Simulation summary

Li3TaS4 (P-43m) | r²SCAN | formation energy per atom -1.36 eV atom⁻¹
Zr2AuZn (Pmm2) | r²SCAN+rVV10 (remark: doubtful: it includes the strain energy of another functional's geometry) | formation energy per atom -0.39 eV atom⁻¹
Sn5GeSiC (Pm) | optB88-vdW (remark: doubtful: it includes the strain energy of another functional's geometry) | formation energy per atom 0.42 eV atom⁻¹
YPtAu2 (I4/mmm) | HSE06 | formation energy per atom -0.85 eV atom⁻¹
Y3InS (Pm-3m) | optB86b-vdW | formation energy per atom -1.00 eV atom⁻¹
AgLuZn (P-62m) | GGA-PBEsol | formation energy per atom -0.32 eV atom⁻¹
Cd2Zn4Se4STe (P1) | SCAN (remark: doubtful: it includes the strain energy of another functional's geometry) | formation energy per atom -0.71 eV atom⁻¹
CdZnGe2Bi4 (I-4) | optPBE-vdW | formation energy per atom 0.14 eV atom⁻¹
MgYScAu2 (I-4m2) | r²SCAN | formation energy per atom -0.67 eV atom⁻¹
SnZrCl6 (R-3) | LDA (remark: doubtful: it includes the strain energy of another functional's geometry) | formation energy per atom -1.69 eV atom⁻¹
V3Te2 (I4/mmm) | vdW-DF3-opt2 (remark: doubtful: it includes the strain energy of another functional's geometry) | formation energy per atom -0.18 eV atom⁻¹
SrPtH4 (Immm) | HSE06 (remark: doubtful: it includes the strain energy of another functional's geometry) | formation energy per atom -0.61 eV atom⁻¹
Zr2Ir3In2 (R-3m) | PET-OMat-S (machine-learned potential) | formation energy per atom -0.63 eV atom⁻¹
MoWO3 (R3c) | LDA (remark: doubtful: it includes the strain energy of another functional's geometry) | formation energy per atom -2.08 eV atom⁻¹
Ba2Sr2Cd4Si3Ge (I4mm) | HSE06 | formation energy per atom -0.38 eV atom⁻¹
Mo4SiC2P (P-6m2) | BEEF-vdW | formation energy per atom -0.16 eV atom⁻¹
ordered LiAlSe1.5Te0.5 (C2) | GGA-PBEsol | formation energy per atom -0.95 eV atom⁻¹
KSeBiS (Cm) | AM05 | formation energy per atom -0.68 eV atom⁻¹
WC-type VN (P-6m2) | PET-MAD-S 1.6 (machine-learned potential) | formation energy per atom -1.39 eV atom⁻¹; vs observed: VN (Fm-3m): formation enthalpy -1.12 eV/atom (298 K)
BePb3Sn2Te6 (C2/m) | GGA-PBEsol | formation energy per atom -0.22 eV atom⁻¹
ordered Hg0.8Zn0.2S0.8Se0.2 (R3m) | r²SCAN+rVV10 | formation energy per atom -0.37 eV atom⁻¹
Sn2Se2S (Pm) | r²SCAN+rVV10 | formation energy per atom -0.46 eV atom⁻¹
NaCdIrH6 (F-43m) | MACE-MPA-0 (machine-learned potential) | formation energy per atom -0.26 eV atom⁻¹
Cu2Zn3 (P-3m1) | HSE06 (remark: doubtful: it includes the strain energy of another functional's geometry) | formation energy per atom -0.01 eV atom⁻¹; vs observed: Cu2Zn3 (phase not stated): formation enthalpy -16 kcal/mol, or -0.139 eV/atom (298 K)